the reaction MoCl5* → MoCl4* + Cl* on Mo(321) precovered with 5.4 Si per nm², 1.11 nm² cell / rev-vdW-DF2 (remark: this method missed its lab check on clean surfaces' barriers; an adsorbed state may be short-lived; it may split as it lands) / forward activation barrier from the adsorbed reactant 0.03 eV